{"formula": "fluorinated bixbyite Y₂O₃(111) surface (3.1 bridging F/nm²)", "case": "surface Y atom (bonded to 5 O; 1.1 Å below the surface's top heavy atom; one of 3 alike)", "xc": "r2SCAN ΔSCF on r2SCAN+rVV10 geometries", "remark": "its lab check passed, but had no case like this; its calibration, in a metal, may not carry over; less sure for a transition metal in a compound", "Y 3d5/2 core ionization energy (vacuum-level reference, calibrated using one measured peak) [eV]": 160.96}